First-principles data

Within r²SCAN, Ag₃Cl₅ (C2/m) is found to have an average distance between Cl and its 2 nearest neighbours of 2.486 Å.

Os₂O₂BrCl₃ (C2) was studied in r2SCAN+D3(BJ), where its average distance between Cl and its 2 nearest neighbours equals 2.401 Å and its average distance between Br and its 2 nearest neighbours equals 2.514 Å.

VH₄O₂ICl (Cm) was studied in PBEsol (remark: not the ground state), where its average distance between Cl and its 2 nearest neighbours equals 2.460 Å and its average distance between I and its 2 nearest neighbours equals 2.378 Å.

CsLiTeBr₄Cl₂ (C2) was studied in PBEsol, where its average distance between Cl and its 2 nearest neighbours equals 2.536 Å and its average distance between Br and its 2 nearest neighbours equals 2.717 Å.

Within r²SCAN, KV₂Br₃Cl₃ (Cm) is found to have an average distance between Cl and its 2 nearest neighbours of 2.423 Å and an average distance between Br and its 2 nearest neighbours of 2.599 Å.

PbMgAsO₄Cl (C2/c) was studied in HSE06, where its average distance between Cl and its 2 nearest neighbours equals 2.329 Å.